Calculated properties

SiGeO4 (space group Pnc2)
functional: DFT-r2SCAN
excess enthalpy over a mechanical mixture of Pbcn GeO2 and Pbcn SiO2: 21.18 meV/atom